Calculated properties

At the SevenNet-l3i5 (machine-learned potential) level, a neutral C interstitial in Ni7Si (space group Fm-3m, cubic) (Ni-rich case, periodic cell with 32 atoms) shows a formation energy E_f of 1.04 eV.
According to r2SCAN meta-GGA, a neutral Li interstitial in TiLu2MgO6 (space group P21/c, monoclinic) (40-site supercell, all Δμ = 0 relative to the elemental phases) has a formation energy E_f of 1.25 eV.
At the HSE06 hybrid DFT level, neutral Y on the La site in YLa2MgO (space group P4/mmm, tetragonal) (30-site supercell, all Δμ = 0 relative to the elemental phases) (remark: doubtful: it includes the strain energy of another functional's geometry) shows a formation energy E_f of 0.05 eV.
According to HSE06 hybrid DFT, neutral Sb on the As site in Al2In2AsSb3 (space group P1, triclinic) (32-site supercell, all Δμ = 0 relative to the elemental phases) has a formation energy E_f of 0.28 eV.